{"formula": "Be1 Te1", "sg": "#216", "case": "interstitial H, Δμ at the growth limit of lowest defect ΔHf", "xc": "r2SCAN with HSE06 band edges", "defect formation energy E^f for a mid-gap Fermi level [eV]": 2.01}
{"formula": "LiNbO3-type ZnTiO3", "sg": "R3c", "case": "Ti on Zn's site, in the growth that favours it most", "xc": "r2SCAN with HSE06 band edges", "remark": "further charges may be stable", "defect formation energy E^f for a mid-gap Fermi level [eV]": -1.70}